DFT results

- bilayer α-In2Se3 with oppositely polarized layers (tetrahedral sides outward) in AbBcA BaCcB registry, stacking listed bottom to top, anions in uppercase, under an out-of-plane electric field D/ε0, positive pointing up, fixed atomic positions: rev-vdW-DF2 (remark: not checked against measurements) slope of the potential step versus applied field (out-of-plane electronic polarizability per unit area divided by ε_0) 17.48 Å
- polar orthorhombic (Pca21) ZrO2 with Er on 6.25% of the cation sites and compensating vacancies on 1.56% of the O sites, (111) film at -2% biaxial strain, one quasi-random Zr30Er2O63 cell: r2SCAN+rVV10 (remark: not checked against measurements) a-axis lattice constant 5.229 Å, unit-cell dimension along the b axis 5.042 Å, lattice constant c 5.088 Å
- gaseous tungsten hexafluoride (WF6), W atom (bonded to 6 F), isolated, in vacuum: r2SCAN on r2SCAN+rVV10 geometries ground-state Bader charge of W 3.43 e, final-state partial charge on W from Bader analysis, including the charge of the core hole 3.32 e
- a free-standing (111) film of 3 cation layers cut from polar orthorhombic (Pca21) HfO2, polar axis c, in-plane lattice relaxed, with areas as cut, bare: HSE06 on r2SCAN+rVV10 geometries (remark: not checked against measurements; the k-mesh can miss a band edge) ionization potential E_vac − E_VBM at the positively polarized surface 6.73 eV, ionisation energy at the polarisation's negative face 8.21 eV, P+ surface electron affinity 1.76 eV, EA (negative polar face) 3.23 eV, computed energy band gap (counting any surface states) 5.0 eV
- α-cristobalite SiO2(101) with a surface F concentration of 4.9 × 10¹⁴ atoms/cm², etch step (*O)3SiF + ClF3(g) → (*O)2SiF2 + *OClF2 (ClF3 breaking the Si-O back bond), periodic slab with a lateral area of 1.63 nm²: RPBE//r2SCAN+rVV10 (remark: r2SCAN+rVV10 missed its lab check on barriers; a lower path may exist; other bonds change too) reverse activation energy -0.09 eV
- OH-terminated a-MoO3 (4.1 OH/nm²) as a model for molybdenum native oxide, reaction H2 → H* + H*, 1.46 nm² supercell, gas pressure 10 Pa: transition-state theory on optB88-vdW//r2SCAN+rVV10 (remark: r2SCAN+rVV10 missed its lab check on barriers; one patch of a glass that a learned potential made; with estimated vibrations) log k (base 10, k in s⁻¹) for the surface reaction from the adsorbed state at 250 °C -5.1
- gaseous bis(1-dimethylamino-2-propoxo)nickel (Ni(dmap)2), Ni atom (bonded to 2 O and 2 N), isolated molecule: r2SCAN+rVV10 Ni-O bond distance 1.83 Å, Ni-N bond distance 1.92 Å
- bixbyite In2O3, Cu substitutional on In, In sublattice position coordinated by 6 O atoms, mean separation 2.19 Å, total spin magnetization 2 μB (charge state 0), 1 μB (charge state -1), metastable state of the 0 defect: HISS + one-dimensional multiphonon theory with HSE06 coupling (remark: other routes probably dominate; such values missed their lab check badly, and real capture can be far faster) σ_n(T = 300 K) for direct multiphonon capture of an electron at a defect of charge 0 4.3e-19 cm²